DFT results

DFT-r2SCAN predicts that lithium niobate [R3c] (structure type LiNbO3, uniaxial strain ⊥ (11-20), laterally clamped) has a volume strain εV in tension at ε = 12% of 12.0 %.